Computed values

At the r²SCAN level, InAlSc8Se2S4 (C2/m, monoclinic) shows a mean interatomic distance between indium and its 6 nearest neighbouring atoms of 2.810 Å and a mean interatomic distance between aluminum and its 6 nearest neighbouring atoms of 2.762 Å.

According to r²SCAN, In3AlP4 (Cmce, orthorhombic) has a mean interatomic distance between indium and its 6 nearest neighbouring atoms of 2.752 Å.

At the r²SCAN level, Al2In3As5 (C2/m, monoclinic) shows a mean interatomic distance between indium and its 6 nearest neighbouring atoms of 2.838 Å.